DFT results

| crystal | case | theory | remark | segregation energy from a substitutional site in bulk Rh (negative if bound) [eV] |
|---|---|---|---|---|
| Mg in the symmetric tilt Σ3(112)/[1-10] GB of fcc Rh | Rh-site substitution at the loosest site, GB area per solute 0.71 nm² | r2SCAN | this method missed its lab check | -0.17 |